| Formula | Space group | Case | Functional | Remark | Hole effective mass mh* harmonically averaged over directions [m0] |
|---|---|---|---|---|---|
| BaPdS2 | Cmcm | ε_biax = -3% in the (001) plane, all other strains zero | DFT (r2SCAN) | doubtful | 1.074 |